DFT results

Cu2BeGeS4 [I-42m] | r2SCANh (remark: without LO-TO splitting) | ω_max(Γ): 554 cm⁻¹
tetragonal CdGa4MgS8 [#81] | r2SCANh (remark: without LO-TO splitting) | ω_max(Γ): 395 cm⁻¹
Mg4Nb2O9 [P-3c1] | HSE (remark: without LO-TO splitting) | ω_max(Γ): 825 cm⁻¹
tetragonal AgBSe2 [#122] | r2SCANh (remark: without LO-TO splitting) | ω_max(Γ): 592 cm⁻¹
tetragonal As4BeGe2Mg [#82] | B3LYP (remark: without LO-TO splitting) | ω_max(Γ): 460 cm⁻¹
schafarzikite-type NiO4Sb2 | r²SCAN (remark: without LO-TO splitting) | ω_max(Γ): 737 cm⁻¹
monoclinic Cu2O7Sr4 [#14] | HSE (remark: without LO-TO splitting) | ω_max(Γ): 716 cm⁻¹
monoclinic InORb [#12] | r²SCAN (remark: without LO-TO splitting) | ω_max(Γ): 399 cm⁻¹
orthorhombic BrKO4 [#62] | HSE (remark: without LO-TO splitting) | ω_max(Γ): 967 cm⁻¹
trigonal GaO3Si [#162] | r2SCANh (remark: without LO-TO splitting) | ω_max(Γ): 843 cm⁻¹
monoclinic Cu2Ga2SSe3 [#5] | r²SCAN (remark: without LO-TO splitting) | ω_max(Γ): 327 cm⁻¹
orthorhombic BaIn2Te4 [#66] | r2SCAN+rVV10 (remark: without LO-TO splitting) | ω_max(Γ): 196 cm⁻¹
orthorhombic F4MgPb [#36] | PBE0 (remark: without LO-TO splitting) | ω_max(Γ): 506 cm⁻¹
orthorhombic Bi2O5Ti [#36] | HSEsol (remark: without LO-TO splitting) | ω_max(Γ): 902 cm⁻¹
X2-O5Sc2Si | r2SCAN0 (remark: without LO-TO splitting) | ω_max(Γ): 1051 cm⁻¹
cubic Bi12HfO20 [#197] | r2SCANh (remark: without LO-TO splitting) | ω_max(Γ): 705 cm⁻¹
triclinic GaS2 [#2] | r2SCAN+D4 (remark: without LO-TO splitting) | ω_max(Γ): 475 cm⁻¹
Zr3SnO8 [P1] | r²SCAN (remark: without LO-TO splitting) | ω_max(Γ): 752 cm⁻¹
LuTa7O19 [P-6c2] | r2SCANh (remark: without LO-TO splitting) | ω_max(Γ): 1008 cm⁻¹
monoclinic Ca2H6MnO6 [#14] | r2SCAN+U (remark: without LO-TO splitting) | ω_max(Γ): 3757 cm⁻¹
orthorhombic Be2S3Zn [#43] | r²SCAN (remark: without LO-TO splitting) | ω_max(Γ): 606 cm⁻¹
monoclinic SbSe3Y [#11] | r2SCAN+rVV10 (remark: without LO-TO splitting) | ω_max(Γ): 218 cm⁻¹
triclinic NiO3V [#2] | r2SCAN+U (remark: without LO-TO splitting) | ω_max(Γ): 712 cm⁻¹
monoclinic Ag2HgS3SeSi [#8] | r2SCANh (remark: without LO-TO splitting) | ω_max(Γ): 510 cm⁻¹
Sr2YOsO6 [P21/c] | r²SCAN (remark: without LO-TO splitting) | ω_max(Γ): 784 cm⁻¹
ThNBr [P4/nmm] | r²SCAN (remark: without LO-TO splitting) | ω_max(Γ): 581 cm⁻¹
monoclinic CoMg2O8Ta2 [#15] | r²SCAN (remark: without LO-TO splitting) | ω_max(Γ): 849 cm⁻¹
triclinic CuGd3O6 [#2] | r2SCAN+U (remark: without LO-TO splitting) | ω_max(Γ): 629 cm⁻¹
tetragonal Ba3FeMoO7 [#107] | r2SCAN+U (remark: without LO-TO splitting) | ω_max(Γ): 761 cm⁻¹
rhombohedral O13Sc2Zr5 [#146] | r²SCAN (remark: without LO-TO splitting) | ω_max(Γ): 712 cm⁻¹
Ba8HfTi7O24 [I4mm] | HSE (remark: without LO-TO splitting) | ω_max(Γ): 824 cm⁻¹
monoclinic NbO4Ta [#12] | HSE (remark: without LO-TO splitting) | ω_max(Γ): 923 cm⁻¹